Computed values

Calculations on Cr2S3Se (space group No. 156) (at 8 gigapascals) with rVV10 yield a minimum optical phonon frequency ω_min at the Γ point (imaginary modes negative) of 51.72 cm-1. With r²SCAN, we obtain for rutile vanadium dioxide (remark: doubtful) a minimum optical phonon frequency ω_min at the Γ point (imaginary modes negative) of -292.3 cm-1. With r²SCAN, we obtain for ZrTiV2Si2 (space group No. 99) a minimum optical phonon frequency ω_min at the Γ point (imaginary modes negative) of 158.1 cm-1. Calculations on MgYSiGe2 (space group P3m1) with MACE-MPA-0 (machine-learned potential) yield a minimum optical phonon frequency ω_min at the Γ point (imaginary modes negative) of 81.05 cm-1. Calculations on Ga3AlP2As2 (space group No. 160) ((11-20)-plane biaxial strain: +3%, cell clamped out of plane) with GGA-PBEsol yield a minimum optical phonon frequency ω_min at the Γ point (imaginary modes negative) of 55.38 cm-1. With HSE, we obtain for LaYCN2O2 (space group No. 156) (at 10 gigapascals) a minimum optical phonon frequency ω_min at the Γ point (imaginary modes negative) of 104.5 cm-1. With DFT-LDA, we obtain for Sn2SiC (space group No. 156) (-1% uniaxial strain parallel to [0001]) a minimum optical phonon frequency ω_min at the Γ point (imaginary modes negative) of 59.43 cm-1. Calculations on Li2NaInCl6 (space group R3) (-1.6% biaxial strain in the (10-10) plane) with HSE yield a minimum optical phonon frequency ω_min at the Γ point (imaginary modes negative) of 81.21 cm-1. Calculations on ZrCuSi2 (space group No. 129) with MACE-MPA-0 (machine-learned potential) yield a minimum optical phonon frequency ω_min at the Γ point (imaginary modes negative) of 129.9 cm-1. Calculations on Hg4STe3 (space group No. 160) with PET-OMAD-S (machine-learned potential) yield a minimum optical phonon frequency ω_min at the Γ point (imaginary modes negative) of 11.66 cm-1. Calculations on Ti3Mo2Cu (space group P4/mmm) with r²SCAN yield a minimum optical phonon frequency ω_min at the Γ point (imaginary modes negative) of 68.39 cm-1. Calculations on In2Ga2S3Se (space group R3m) (+1% biaxial strain in the (0001) plane) with r²SCAN+D3(BJ) yield a minimum optical phonon frequency ω_min at the Γ point (imaginary modes negative) of 21.11 cm-1.